crystal, symmetry, case, method, remark, result
CsKBe2Br6, Cm, +1.5% biaxial strain in the (100) plane, PBEsol+D3(BJ), -, E(ε) − E(0) 1.887 meV per atom; average of the two in-plane principal stresses (tension taken as positive) 0.707 GPa
zirconium orthosilicate, I41/amd, +4.5% biaxial strain in the (110) plane, DFT-PBEsol, -, E(ε) − E(0) 40.73 meV per atom; average of the two in-plane principal stresses (tension taken as positive) 12.88 GPa
Cd3Zn2Se3STe, Cm, +2% uniaxial strain along [010], Stillinger-Weber (force field), -, E(ε) − E(0) 2.590 meV per atom; axial stress under uniaxial loading (tensile positive) 1.576 GPa
Sn2S3Se, P-1, -0.8% biaxial strain in the (100) plane, r2SCAN+D3(BJ), -, E(ε) − E(0) 1.478 meV per atom; average of the two in-plane principal stresses (tension taken as positive) -1.247 GPa
zirconium monotelluride, P4/nmm, -2.4% biaxial strain in the (001) plane, DFT (LDA), doubtful, E(ε) − E(0) 19.73 meV per atom
Ta6Te3S, Amm2, "-3% uniaxial strain along [010], other dimensions held", r2SCAN+D3(BJ), doubtful, E(ε) − E(0) 14.82 meV per atom
SrBi2O6, P-31m, +3% biaxial strain in the (10-10) plane, r2SCAN+SOC, -, E(ε) − E(0) 10.59 meV per atom; average of the two in-plane principal stresses (tension taken as positive) 3.431 GPa
SrCa3S4, P4/mmm, +0.75% uniaxial strain along [110], DFT-r2SCAN, -, E(ε) − E(0) 0.520 meV per atom; axial stress under uniaxial loading (tensile positive) 0.893 GPa
Bi2GeO5, Cmc21, +0.75% biaxial strain in the (100) plane, PET-OMAD-S (machine-learned potential), -, E(ε) − E(0) 0.517 meV per atom; average of the two in-plane principal stresses (tension taken as positive) 0.758 GPa
Cd2Zn3S2Se3, R3m, "+2% biaxial strain in the (11-20) plane, other dimensions held", DFT-r2SCAN, -, E(ε) − E(0) 8.361 meV per atom; average of the two in-plane principal stresses (tension taken as positive) 2.699 GPa
NaAlSe2, C2, -2.4% uniaxial strain along [010], DFT-r2SCAN, -, E(ε) − E(0) 1.427 meV per atom; axial stress under uniaxial loading (tensile positive) -0.523 GPa
Na2AgCl3, Immm, "+2% biaxial strain in the (001) plane, other dimensions held", DFT-r2SCAN, -, E(ε) − E(0) 3.874 meV per atom; average of the two in-plane principal stresses (tension taken as positive) 1.362 GPa
YAlO3, Pnma, +2.4% uniaxial strain along [100], DFT-r2SCAN, -, E(ε) − E(0) 4.351 meV per atom; axial stress under uniaxial loading (tensile positive) 5.670 GPa
dimagnesium silicide, Fm-3m, +3% biaxial strain in the (110) plane, SevenNet-0+D3(BJ) (machine-learned potential), -, E(ε) − E(0) 10.78 meV per atom; average of the two in-plane principal stresses (tension taken as positive) 2.640 GPa
InAl5N4As2, R3, +0.8% biaxial strain in the (0001) plane, PET-OMAD-S (machine-learned potential), -, E(ε) − E(0) 1.358 meV per atom; average of the two in-plane principal stresses (tension taken as positive) 1.711 GPa
Na2TlInBr4, P2/m, "+3% uniaxial strain along [100], other dimensions held", DFT-r2SCAN, -, E(ε) − E(0) 2.358 meV per atom; axial stress under uniaxial loading (tensile positive) 0.776 GPa
ZrSSe, P3m1, +2% biaxial strain in the (0001) plane, rev-vdW-DF2, -, E(ε) − E(0) 7.982 meV per atom; average of the two in-plane principal stresses (tension taken as positive) 2.631 GPa
chalcostibite copper antimony disulphide, -, -1% biaxial strain in the (001) plane, PET-MAD-S 1.6 (machine-learned potential), -, E(ε) − E(0) 1.246 meV per atom; average of the two in-plane principal stresses (tension taken as positive) -0.963 GPa
cesium lead tribromide, R-3c, +3% biaxial strain in the (0001) plane, MACE-MPA-0+D3(BJ) (machine-learned potential), -, E(ε) − E(0) 7.534 meV per atom; average of the two in-plane principal stresses (tension taken as positive) 0.991 GPa
GeSi2, Imma, -0.5% uniaxial strain along [010], DFT (LDA), -, E(ε) − E(0) 0.254 meV per atom; axial stress under uniaxial loading (tensile positive) -0.776 GPa
zincblende zinc(II) selenide, F-43m, +1.5% uniaxial strain along [111], DFT-r2SCAN, -, E(ε) − E(0) 1.523 meV per atom; axial stress under uniaxial loading (tensile positive) 1.519 GPa
CrRh2, P63/mmc, "+2% biaxial strain in the (11-20) plane, other dimensions held", SevenNet-l3i5 (machine-learned potential), -, E(ε) − E(0) 14.41 meV per atom; average of the two in-plane principal stresses (tension taken as positive) 8.148 GPa
2H-SiC, P63mc, +1.6% uniaxial strain along [1-100], SCAN, -, E(ε) − E(0) 4.108 meV per atom; axial stress under uniaxial loading (tensile positive) 8.018 GPa
L12 CoPt3, -, +3.6% shear strain between [110] and [001], MEAM (force field), -, E(ε) − E(0) 5.410 meV per atom; σ_shear 3.361 GPa
MgZnO2, P4/mmm, "+3% uniaxial strain along [110], other dimensions held", DFT-PBEsol, -, E(ε) − E(0) 6.187 meV per atom; axial stress under uniaxial loading (tensile positive) 6.864 GPa
HfSnS4, P-3m1, "+1.5% biaxial strain in the (0001) plane, other dimensions held", DFT (LDA), -, E(ε) − E(0) 4.809 meV per atom; average of the two in-plane principal stresses (tension taken as positive) 2.481 GPa
SrSbBiO6, P312, -3% uniaxial strain along [11-20], PET-OMat-S (machine-learned potential), -, E(ε) − E(0) 5.518 meV per atom; axial stress under uniaxial loading (tensile positive) -3.557 GPa
B2PAs, P-4m2, +0.75% biaxial strain in the (100) plane, GFN1-xTB (tight binding), -, E(ε) − E(0) 1.678 meV per atom; average of the two in-plane principal stresses (tension taken as positive) 2.822 GPa
In6P3AsSb2, P3m1, -1% uniaxial strain along [1-100], DFT-PBEsol, -, E(ε) − E(0) 0.469 meV per atom; axial stress under uniaxial loading (tensile positive) -0.605 GPa
InAl3PAs3, Pmm2, "-3% uniaxial strain along [010], other dimensions held", optB88-vdW, -, E(ε) − E(0) 8.862 meV per atom; axial stress under uniaxial loading (tensile positive) -4.023 GPa
Sn3Si2Ge, Imm2, -1.5% biaxial strain in the (001) plane, PET-OMat-S+D3(BJ) (machine-learned potential), -, E(ε) − E(0) 3.454 meV per atom; average of the two in-plane principal stresses (tension taken as positive) -1.388 GPa
TaNi, P4/nmm, +1.5% biaxial strain in the (001) plane, PET-MAD-S 1.6 (machine-learned potential), -, E(ε) − E(0) 7.413 meV per atom; average of the two in-plane principal stresses (tension taken as positive) 5.433 GPa